Computed values

Within HSE06 on r²SCAN geometries, an O atom (neighbours Zn at 1.95 Å (which has 4 O), Zn at 2.03 Å (4 O), Zn at 2.10 Å (4 O), In at 2.12 Å (4 O); 2.12 Å from the defect) at an O vacancy (charge +2; the missing O was bonded to 2 In and 2 Zn; nearest metals Zn at 2.0 Å, Zn at 2.4 Å, In at 2.4 Å, In at 2.7 Å and Zn at 3.0 Å) in a-InGaZnO (In:Ga:Zn = 5:1:6) (remark: such values missed their lab check; a learned potential made the glass) is found to have a quadrupole coupling C_Q of ¹⁷O of -1.70 MHz and a field-gradient asymmetry η of 0.14.
the decomposition of surface-bound Ru(CH2CHCHCH2) to surface-bound Ru(CH2CHCHCH) and hydrogen adatom on Ru(0001) was studied in rev-vdW-DF2, where its C-H distance in the transition state (breaking bond) equals 1.60 Å, its magnitude of the transition state's imaginary frequency (rigid slab) equals 837 cm-1, its net Bader charge on the adsorbate in the transition state equals -0.37 e and its zero-point correction to the forward barrier equals -0.16 eV.
Within HISS, an interstitial O2 molecule in amorphous In-Ga-Zn oxide (In:Ga:Zn = 4:1:1) (remark: a learned potential made the glass; not checked against measurements, and a related check on crystals missed) is found to have a standard deviation over sites beside voids of the transition level (0/-2) of 0.22 eV, a standard deviation over sites beside voids of the transition level (0/-1) of 0.25 eV and a standard deviation over sites beside voids of the transition level (-1/-2) of 0.33 eV.
Within r²SCAN+rVV10, one HF molecule in fluorosilicate glass (SiOF) with 7% F (modelled as Si36F8O68) (at one cell's lowest site, centred 2.76 Å from the nearest atom of the undisturbed glass, closest contact H to O 1.72 Å, at rest) (remark: the glass is a bond-switching model) is found to have a harmonic wavenumber of the guest with the glass held still (highest mode) of 3580 cm-1, a harmonic wavenumber of the guest with the glass held still (2nd highest mode) of 680 cm-1, a harmonic wavenumber of the guest with the glass held still (3rd highest mode) of 620 cm-1, a harmonic wavenumber of the guest with the glass held still (4th highest mode) of 180 cm-1, a harmonic wavenumber of the guest with the glass held still (5th highest mode) of 110 cm-1 and a harmonic wavenumber of the guest with the glass held still (6th highest mode) of 90 cm-1.
the NH3-promoted aqueous-phase hydrolysis of the Si-O linkage in the Si(OSiH3)F2-OSiH3 cluster representing SiO2 (3 further explicit waters, etchant at 1 mol/L, associative path) was studied in PBE0-D3(BJ)/SMD//B3LYP-D4 (remark: this method missed its lab check; the change with temperature is unreliable), where its log10 of the Eyring rate per bond in s⁻¹ (80 °C, 1 mol/L of etchant) equals 4.7.
cubic SiC (3C, F-43m) with 3.7% of the carbon atoms replaced by gallium (1.8×10²¹ cm⁻³) (periodic array of neutral dopants, at the undoped r2SCAN lattice, no spin-orbit coupling) was studied in HSE06 on r²SCAN geometries (remark: not checked against measurements; the valence band edge is ill-defined), where its calculated mean energy of the lowest minority-spin Ga p level in the gap (above the valence band edge) equals 0.43 eV, its calculated bottom of the lowest minority-spin Ga p level in the gap (above the valence band edge) equals 0.39 eV, its calculated top of the lowest minority-spin Ga p level in the gap (above the valence band edge) equals 0.47 eV, its filling of the lowest minority-spin Ga p level in the gap equals 100 % and its share on Ga of the lowest minority-spin Ga p level in the gap equals 36 %.
Within r2SCAN, an O atom (neighbours Ga at 1.80 Å (which has 3 O), Zn at 1.94 Å (4 O), Zn at 1.95 Å (4 O); 2.91 Å from the defect) at an O vacancy holding one H (charge +1; as H on metal; the missing O was bonded to 2 Ga and 1 Zn; nearest metals Ga at 1.7 Å, Ga at 1.8 Å, Zn at 3.4 Å, Ga at 3.9 Å and In at 3.9 Å) in InGaZnO4 (amorphous, low density, 5.24 g/cm³) (remark: not checked against measurements; a learned potential made the glass; without the cell's charged background, about 0.2 eV higher per unit of positive charge; with the core hole its sign may differ) is found to have an initial-state O 1s binding-energy shift (relative to its element's mean in the defect-free film) of -0.53 eV and an initial-state O 1s binding-energy shift (relative to the same atom without the defect) of 0.41 eV.
Al(CH3)I2(ads) on Mo(111) was studied in detailed balance with unit sticking on rev-vdW-DF2 (remark: this method missed its lab check on binding energies), where its log10 of the desorption rate constant in s⁻¹ (200 °C) equals -24.1, its log10 of the desorption rate constant in s⁻¹ (300 °C) equals -16.8 and its log10 of the desorption rate constant in s⁻¹ (400 °C) equals -11.6.